Simulation summary

At the DFT-HSE06 level, vanadium replacing Hf in monoclinic hafnia (charge 0, spin 1/2, about C1 symmetry, nucleus: V with 7 O at 1.84 to 2.34 Å, part of the defect and with the most spin) (remark: transition-metal guests' couplings missed their lab check; the orbital term is left out, and may be large) shows a ⁵¹V HFC tensor eigenvalue with the smallest absolute value of 68.4 MHz, a second-strongest principal component of the vanadium-51 hyperfine coupling of -147 MHz, an A(⁵¹V) principal value (largest in magnitude) of -313 MHz and a core spin-polarization contribution to A_iso(⁵¹V) of -260 MHz.

At the r2SCAN + one-dimensional multiphonon theory with HSE06 coupling level, Al on Si's site next to In on Si's site in diamond cubic Si in Fd-3m (net spin 0 μB at charge 0 and 1 μB at charge -1) (remark: such values missed their lab check badly, and real capture can be far faster) shows a direct multiphonon-emission cross section for conduction-band electron capture at 300 K, q = 0 of 3.3e-17 cm².

At the r2SCAN+rVV10 level, the band of the O-H stretch of hydrogen-bonded OH bonded to Si (the higher in wavenumber of 2 such; one mode per cell) at the reacting site after the step (O)2Hf(NEtMe)2* + H2O → (O)2Hf(NEtMe)(OH)* + HNEtMe (earlier: Hf(NEtMe)4 binds at O-H and loses NEtMe as HNEtMe, then the grafted group loses NEtMe as HNEtMe to another O-H) on amorphous SiO2 with 4.1 OH per nm² (1.5 nm² cell) (remark: one small patch, and a learned potential made the glass; the product may have lower forms) shows an average bond length for the stretching mode of 0.974 Å, a k_∥ (Cartesian, interatomic, along the bond) of 43.1 eV/Å² and a H-bond length d(H···O) of 1.74 Å.

At the r2SCAN on HSE06 geometries level, the Ge(Al)-Mg(Al) complex in α-aluminum oxide (charge +1, spin 1/2, about C1 symmetry, nucleus: O with 4 Al at 1.87 to 2.03 Å, 2.56 Å from the atom with the most spin) (remark: HSE06, which gave the structure, may spread the hole too far; in a test radical the isotropic part was over 25% off the all-electron value) shows an isotropic hyperfine interaction with the oxygen-17 nucleus of -18.0 MHz and a ¹⁷O dipolar hyperfine coupling T (A∥ = a_iso + 2T) of -22.2 MHz.

At the ωB97M-V/SMD//B3LYP-D4 level, the first reaction intermediate formed when the HF₂⁻ ion cleaves the Si-Ge bond of Si(GeH₃)(OH)₂-GeH₃ (a model cluster for SiGe) in aqueous solution (2 further explicit waters, etchant at 1 mol/L, associative path; at this point: adduct) shows a Wiberg bond index of the Si–Ge bond to the leaving group of 0.89, a partial charge on the central Si from IAO population analysis of 1.22 e, a q_IAO(leaving Ge) of 0.14 e and a Si-F Wiberg bond order (new bond) of 0.41.

According to optB88-vdW//rev-vdW-DF2, adsorbed O atom on PF₃-precovered Mo(110), PF₃ precoverage 3.6 × 10¹⁴ cm⁻² (1.12 nm² cell) (remark: the same calculation in rev-vdW-DF2 missed its lab check on clean surfaces) has an energy of formation from H₂O(g) and H₂(g) of -1.90 eV and an adsorption energy relative to that on the clean surface (positive = destabilized) of 0.01 eV.

According to transition-state theory on RPBE with PBEsol's prefactor, a single Fe adatom at a B step (with a triangular microfacet) of Ru(0001) (remark: the same calculation in r2SCAN+rVV10 missed its lab check on barriers) has a hop frequency per pathway for crossing the descending step at 25 °C of 110 s⁻¹, a hop frequency per pathway for crossing the descending step at 100 °C of 13000 s⁻¹, a hop frequency per pathway for crossing the descending step at 250 °C of 3.2e+06 s⁻¹ and a hop frequency per pathway for crossing the descending step at 400 °C of 6.6e+07 s⁻¹.

At the harmonic transition-state theory on r2SCAN+rVV10//rev-vdW-DF2 level, the surface reaction Ir(CH₂CHCH₂)(CO)₃_ads → Ir(CH₂CCH₂)(CO)₃_ads + H_ads on Ir(211) with 7.7 × 10¹⁴ cm⁻² of preadsorbed O (1.82 nm² cell) (remark: the same calculation in rev-vdW-DF2 missed its lab check on clean surfaces' barriers; an adsorbed state may be short-lived; it may split as it lands; the barrier may be too high, as the path starts above the reactants' lowest state; may be too fast, as any rise to the separated fragments isn't counted) shows a log10 of the rate constant of the forward reaction in s⁻¹ at 200 °C of 6.8, a log10 of the rate constant of the forward reaction in s⁻¹ at 300 °C of 7.8 and a log10 of the rate constant of the forward reaction in s⁻¹ at 400 °C of 8.6.

At the RPBE on r2SCAN+rVV10 geometries level, a shorted capacitor of tetragonal (P4mm) PbTiO3 (001) on SrO-ended SrRuO3(001) and under Pd(001) (17 cation planes thick, ending in TiO2, cubic perovskite SrRuO3 and fcc Pd strained to fit the film, abrupt single-domain model) (remark: not checked against measurements; sensitive to spin; a band edge is near the Fermi level in r2SCAN+rVV10, so carriers may spill into the film; carriers spilled into the film in r2SCAN+rVV10, so barriers and fields reflect a pinned band edge, not the interface) shows an average electron barrier of the two contacts, poled up minus poled down of 0.33 eV.

At the DFT-r2SCAN level, the 13 non-hydroxyl O atoms (those within 4 Å of the defect) at interstitial H (charge +1; as a hydroxyl; nearest metals In at 2.4 Å, In at 2.4 Å, In at 3.0 Å, Ga at 3.1 Å and Ga at 3.1 Å) in amorphous In-Ga-O with In:Ga = 2:1 (remark: not checked against measurements; a learned potential made the glass; without the cell's charged background, about 0.2 eV higher per unit of positive charge) shows a mean O 1s binding energy shift in the initial-state approximation, relative to the same atoms without the defect of -0.01 eV.

At the r2SCAN on HSE06 geometries level, the Hf(Y)-V(Y) complex in cubic yttria (charge -1, spin 1/2, on the Y site with 6 O at a mean 2.28 Å and the Y site with 6 O at a mean 2.28 Å, about C1 symmetry, nucleus: Y with 6 O at 2.21 to 2.37 Å, 2.28 Å from the atom with the most spin) (remark: this charge is never the stable one; the isotropic part lacks core polarization) shows an A_iso(⁸⁹Y) of 7.76 MHz and an Y-89 axial HFCC b (A∥ = a_iso + 2b) of -0.18 MHz.

At the HSE06 (partly with r2SCAN force constants) + T-matrix level, Pt(Si) in 4H-silicon carbide (4H polytype, hexagonal (h) Si site, charge -1, 3 unpaired electrons) (remark: not checked against measurements; the defect's scattering is probably a little low; a charged defect's resonance can depend on the cell's size; leaves out scattering by the defect's spin or reorientation; from a small supercell, whose images affect the defect strongly) shows a ν_res, lowest resonant scattering frequency of phonons, sharp or broad, from phase shifts of 3.0 THz.

According to RPBE at r2SCAN's lattice, the Ge(Zr)-Oᵢ complex in monoclinic zirconium dioxide in P2₁/c, no. 14 (charge +1, C1 symmetry) has an O-O bond distance at the defect site of 1.361 Å.